crystal	system	theory	remark	²⁹Si isotropic hyperfine coupling constant [MHz]	anisotropic HF interaction constant b for ²⁹Si (defined by A∥ = a + 2b) [MHz]
diamond cubic Si	nearest-neighbor C_{Si}–In_{Si} pair, charge 0, spin 1/2, about Cs symmetry, nucleus: Si with 4 Si at 2.34 to 2.36 Å, 3.77 Å from the atom with the most spin, mean of 2 alike	hybrid DFT (HSE06)	the cell is far too small for this state; the isotropic part lacks core polarization	-2.44	-2.48